Simulation summary

At the HSE06+D3 level, Kr (space group Fm$\bar{3}$m) (+3% equibiaxial strain in (111)) shows a theoretical smallest direct gap of 8.601 eV and a harmonic mean of the directional hole effective masses of 2.855 m0. Measurements on unstrained Kr (solid, Fm-3m) find a band gap of 11.6 eV (single crystal).